According to r²SCAN, the (10-10) surface of Mo2W (space group P-3m1, #164) (15.3 Å thick layer) has a work function φ of 4.07 eV.
At the PBE level, the (110) surface of NiFeMn (space group I4mm, #107) (6.9 Å thick layer) (remark: not the ground state) shows a mean NN distance of 2.407 Å, a z_max − z_min of the slab's atomic positions of 5.503 Å and a shortest nearest-neighbor distance of 2.306 Å.
According to SevenNet-0+D3(BJ) (machine-learned potential), ordered Mo0.5W0.5S2 (space group C2/m, #12) has a mean atomic volume of 17.2 Å3/atom.
According to TPSS, Ni3CoYB (space group C222, #21) (remark: doubtful) has an electronic density of states near the Fermi level (within about 0.4 eV) of 0.748 states/eV per atom.
At the LDA level, cubic spinel In2CdO4 (remark: doubtful) shows a harmonic average of the effective mass of holes over crystal directions of 1.571 m0.
At the PBE level, AlCuNi (space group P3m1, #156) shows a θ_D from elastic constants of 403.3 K.
At the PBEsol level, a neutral silicon-site vacancy in GeSiN2O (space group Cm, #8) ((100) biaxial strain ε = -2.25% (indexed on the ordered crystal's axes), 30 atoms per cell) (remark: doubtful) shows a maximum spin magnetic moment on a single atom of 0.701 μ_B.
At the r²SCAN level, Cl substituting for C (next to 4 Ti and 2 W) in WTi5C6 (space group P-1) (1 in 18) (remark: doubtful: it includes the strain energy of another functional's geometry) shows a substitution energy E_sub of 1.41 eV.
According to PBE+D3(BJ), SnPbCl6 (space group C2, #5) has a mean atomic volume of 31.2 Å3/atom.
According to HSE03, a nanosheet of Sn2ZrSe5S has an ionization potential of 6.43 eV.
At the r²SCAN level, ScYLa2O6 (space group Pm, #6) (remark: doubtful: it includes the strain energy of another functional's geometry) shows an enthalpy of formation of -3.75 eV per atom.
At the r²SCAN level, a germanium substitutional on silicon (next to 1 Hf, 2 Si, 4 Ti and 2 Zr) in ordered Hf0.25Zr0.25Ti0.5Si (space group P-1, #2) (substituted fraction x = 1/16) shows an electronic density of states near the Fermi level (within about 0.4 eV) of 0.337 states/eV per atom.
According to AM05, neutral interstitial hydrogen in tetragonal WCaO4 (supercell of 24 atoms) has a total spin moment per cell of 1 μ_B and a maximum spin magnetic moment on a single atom of 0.753 μ_B.
According to r²SCAN, a neutral cobalt-site vacancy (site 4 of 5) in PdCo5 (space group Cm, #8) (supercell of 36 atoms) has an electronic density of states near the Fermi level (within about 0.4 eV) of 0.836 states/eV per atom, a spin polarization near the Fermi level of -68.21 %, a total spin moment per cell of 54 μ_B and a maximum spin magnetic moment on a single atom of 2.001 μ_B.
At the rSCAN level, hafnium on a lattice site (11-fold site) in omega-Ti (doped with 11.1% hafnium) shows an electronic density of states near the Fermi level (within about 0.4 eV) of 0.950 states/eV per atom.
At the r²SCAN level, the (11-20) surface of ordered Mg0.5Cd0.5S (space group R3m, #160) (4.1 Å thick layer) shows an E_surf of 0.48 J/m².